Crystal, Symmetry, Functional, Result
YPdPtIn, P-3m1, r2SCAN, absorption of a small sphere in water (400 to 700 nm) 25 μm²/μm³; absorption of a small sphere in water (700 to 1350 nm) 5.7 μm²/μm³
KGaI2, Cm, r²SCAN+rVV10 shifted to the HSE06 gap, refractive index at long wavelengths 2.19; electronic permittivity 4.80; refractive index at 589 nm 2.39; birefringence at long wavelengths 0.035; birefringence at 589 nm 0.067; onset of direct absorption at 1 per μm 2.59 eV
orthorhombic TaW6Mo5 intermetallic, "Immm, #71", r2SCAN, mean interband ε2 from 800 to 2500 nm 31
tetragonal Ni6RhZn intermetallic, "P4/mmm, #123", r2SCAN, field gradient Vzz (Rh) -0.56 ×10²¹ V/m²; field gradient's asymmetry (Rh) 0.00; field gradient Vzz (Zn) 0.24 ×10²¹ V/m²; field gradient's asymmetry (Zn) 0.00; quadrupole coupling size (Zn) 0.706 MHz; highest NQR line (Zn) 0.212 MHz
Zr4RuIr3, I4/mmm, r2SCAN, mean Bader charge (Zr) 1.69 e; mean Bader charge (Ru) -1.16 e; mean Bader charge (Ir) -1.87 e
tetragonal CaFeSi3 (calcium iron silicide), "I4mm, #107", r2SCAN, unscreened plasma energy of free electrons 2.53 eV; lowest plasmon 16.86 eV; plasmonic quality −ε1/ε2 at 633 nm 0.13; sunlight absorbed by an opaque piece 42 %; daylight through a 10 nm film 27 %; mean interband ε2 from 800 to 2500 nm 47
orthorhombic BaSr2MoN4 (barium strontium molybdenum nitride), "Pmn21, #31", r2SCAN, "electrons per atom (filled shells, Ba 5p) 5.9; band centre from the valence band top (filled shells, Ba 5p) -12.03 eV; electrons per atom (filled shells, Mo 4d) 4.0; band centre from the valence band top (filled shells, Mo 4d) -3.10 eV; electrons per atom (filled shells, N 2p) 4.4; band centre from the valence band top (filled shells, N 2p) -1.63 eV"
rhombohedral Rb3La3USe8 (rubidium lanthanum uranium selenide), "R-3m, #166", r²SCAN+rVV10, "sizes of spin moments (with spin-orbit coupling, U) 1.86 μB"